crystal  space group  theory  formation energy [eV/atom]
ZIS (ZnIn$_2$S$_4$)  Pc  r2SCAN+rVV10  -0.81
CsYbI$_3$  Pnma  r2SCAN+rVV10  -1.77